- amorphous InGaZnO4, O atom (bonded to 1 Ga and 3 Zn; to 1 Ga and 2 Zn without the defect; 3.57 Å from the defect) at an O vacancy holding one H (charge +1; as H on metal; the missing O was bonded to 1 In, 1 Ga and 2 Zn; nearest metals Ga at 1.9 Å, In at 2.3 Å, Zn at 2.6 Å, Zn at 3.1 Å and In at 3.6 Å): r²SCAN (remark: not checked against measurements; a learned potential made the glass; includes a lasting rearrangement of the glass; without the cell's charged background, about 0.2 eV higher per unit of positive charge; with the core hole its sign may differ) initial-state O 1s binding-energy shift (relative to its element's mean in the defect-free film) -0.42 eV, initial-state O 1s binding-energy shift (relative to the same atom without the defect) -0.21 eV